HSE03 run on CsCl-type CoSc(110) surface, 6.5 Å film (remark: doubtful) finished: total magnetic moment per atom = 0.36 Bohr magnetons per atom
DFT-PBEsol run on cubic ceria, Na_Ce, 1 in 16 finished: calculated maximum gap around the Fermi energy = 1.834 eV, calculated occupied-unoccupied gap = 0.000 eV; vs experiment: undoped CeO2 (Fm-3m): band gap = 3.2 eV (bulk)